First-principles data

## a (001) superlattice of anatase TiO2 and SiO2, 2 and 2 cation planes in turn, stress-free, space group P21/m, the ideal anatase cell's axes a ≤ b
PBEsol on r2SCAN+rVV10 geometries results
remark: not checked against measurements
a-axis Born effective charge averaged over the Si atoms: 3.86 e
⟨Z*_bb⟩ of Si: 3.91 e
mean cc component of the Born effective charge tensor of Si: 4.46 e
a-axis Born effective charge averaged over the Ti atoms: 5.86 e
⟨Z*_bb⟩ of Ti: 5.36 e
mean cc component of the Born effective charge tensor of Ti: 3.93 e